DFT results

r2SCAN+rVV10 run on Ag2InBSe4 in I-4 finished: D_calc = 5.90 g/cm^3, formation energy with respect to competing phases = 29 meV per atom, atomisation energy per atom = 3.57 eV/atom
optB86b-vdW run on MgTiN2 in R-3m finished: volume per atom = 9.8 Å³/atom
r2SCANh run on BiSc24In7S48 in R3 finished: calculated Eg = 2.21 eV
r2SCAN run on stillwellite-type BaBAsO5 finished: bulk modulus B = 84 GPa
r2SCAN run on Cu3AsS4 (111) in P-43m finished: surface formation energy = 0.34 J m⁻²
r2SCAN+rVV10 run on La7In3 in Immm finished: volume per atom = 31.9 Å³/atom
r2SCAN run on YNi6Si4 in P-6m2 finished: formation enthalpy = -0.68 eV/atom
r2SCAN run on BaMgSn2 in Pnma finished: formation enthalpy = -0.57 eV/atom
optB86b-vdW run on RbTlO in C2/m finished: volume per atom = 25.3 Å³/atom
r2SCAN+rVV10 run on KCuPdSe5 in P2_1/m finished: D_calc = 5.20 g/cm^3, formation energy with respect to competing phases = -14 meV per atom, atomisation energy per atom = 3.37 eV/atom
r2SCAN run on A15 Ta3Sb (211) (remark: on (211), nearest to Ta) finished: r2SCAN activation energy for dissociation of adsorbed H2 = 0.05 eV, H2 dissociated-state energy with the fragments next to each other (r2SCAN meta-GGA) = -1.34 eV, TS energy for H2 bond scission calculated with the r2SCAN meta-GGA = -0.45 eV
r2SCAN+rVV10 run on Mn3FeGe2 in Amm2 finished: bulk modulus B = 100 GPa
r2SCAN run on ThZr5N5 in C2/m finished: volume per atom = 14.3 Å³/atom
r2SCAN run on LiAlTiO4 in Imma finished: volume per atom = 9.8 Å³/atom
r2SCAN run on W5CdB18 in P3m1 finished: volume per atom = 9.6 Å³/atom
evGW0 run on NaCaIrH6 in F-43m finished: calculated Eg = 5.89 eV